ThSe2Br2 (C2/m, #12)
functional: r2SCAN+rVV10
[10−1]-direction electron mass: 0.24 m0
[101]-direction electron mass: 2.7 m0
conduction-band effective mass along b: 6.8 m0

LuBe13 (Fm-3c, #226)
functional: r2SCAN meta-GGA
reflectivity at 450 nm: 45 %
reflectivity at 550 nm: 49 %
reflectivity at 633 nm: 48 %
reflectivity at 650 nm: 48 %